Simulation summary

We ran DFT-r2SCAN on LuHfTaNbC4 (space group P2/m) and found that its magnetization M is 0.00 μB per atom.
We ran r2SCAN+rVV10 on NbVO5 (space group P21/m, #11) and found that its magnetization M is 0.00 μB per atom.
We ran r2SCAN+rVV10 on TaSeS (space group Pnma, #62) and found that its magnetization M is 0.00 μB per atom.
We ran r2SCAN+rVV10 on Rb3BiSe3 (space group R3m, #160) and found that its magnetization M is 0.00 μB per atom.
We ran r2SCAN+rVV10 on Ta7Se4S9 (space group R3, #146) and found that its magnetization M is 0.00 μB per atom.
We ran r2SCAN+rVV10 on Sc2Se2S (space group R-3m, #166) and found that its magnetization M is 0.00 μB per atom.
When Na4Mg4RuBi3 (space group P-1, #2) is calculated with DFT-r2SCAN, the magnetization M is 0.00 μB per atom.
We ran DFT-r2SCAN on Zr18O4N17 (space group C2/m, #12) and found that its magnetization M is 0.00 μB per atom.
We ran r2SCAN+rVV10 on Sr2MgN2 (space group I4/mmm) and found that its magnetization M is 0.00 μB per atom.
We ran r2SCAN+U on CaCo3As8O16 (space group P2/m, #10) and found that its magnetization M is 0.11 μB per atom.
When CdBeSe2 (space group I-42d, #122) is calculated with r2SCAN+rVV10, the magnetization M is 0.00 μB per atom.
When MgPdAu6 (space group Fmmm, #69) is calculated with DFT-r2SCAN, the magnetization M is 0.00 μB per atom.